Calculated properties

When tetragonal Ti2Si2TeSe (P4mm) is calculated with r2SCAN-L (remark: doubtful: it relaxed to a cell whose proportions differ from the given one's by over 8%), the formation energy per atom is -0.74 eV per atom.